DFT results

transition-state theory on rev-vdW-DF2//r2SCAN+rVV10 run on amorphous SiO2 with 4.1 OH per nm², reaction O-H* + Ru(EtCp)2 → O-Ru(EtCp)* + EtCpH (Ru(EtCp)2 = bis(ethylcyclopentadienyl)ruthenium) at a full inhibitor layer of (tert-butyl)(dimethylamino)dimethylsilane (bound by SiMe2(tBu)(NMe2) + H* → SiC6H15* + C2H7N; 2.1 per nm²), 1.45 nm² cell, gas at 10 Pa (remark: not checked against measurements; an unconfirmed saddle; one patch of a glass that a learned potential made; the separated products may be too high; the slab has a lower form; with estimated vibrations) finished: log10 of the net turnover frequency in s⁻¹ at 150 °C, neglecting competing reactions = -24.4, log10 of the net turnover frequency in s⁻¹ at 250 °C, neglecting competing reactions = -20.3, log10 of the net turnover frequency in s⁻¹ at 350 °C, neglecting competing reactions = -17.6
r2SCAN+rVV10 run on pristine Cu(100), reaction Ru(EtCp)2 → Ru(EtCp)* + EtCp* (Ru(EtCp)2 = bis(ethylcyclopentadienyl)ruthenium), surface cell area 1.01 nm² (remark: not checked against measurements) finished: E(adsorbed products) − E(separated reactants), with the surface annealed = -1.81 eV
r2SCAN+rVV10 run on amorphous HfO2 with 6.7 OH/nm², reaction O-H* + Hf(NMe2)4 → O-Hf(NMe2)3* + HNMe2 (Hf(NMe2)4 = tetrakis(dimethylamido)hafnium) at a full inhibitor layer of pinacolborane (bound by HBpin + H* → BC6H12O2* + H2; 3.3 per nm²), less one molecule per cell,, surface cell area 1.19 nm² (remark: not checked against measurements; a surface atom is drawn up, over an unknown barrier; one patch of a glass that a learned potential made) finished: reaction energy to the adsorbed products, relative to the separated reactants = 1.19 eV
transition-state theory on r2SCAN+rVV10 run on bare Ru(0001), triethylaluminium adsorbed on a full inhibitor layer of butanethiol (bound by BuSH → C4H9S* + ½ H2; 5.7 per nm²), 1.57 nm² cell (remark: not checked against measurements; with estimated vibrations) finished: common logarithm of k_des in s⁻¹ for the molecularly adsorbed species leaving intact at 150 °C = 12.3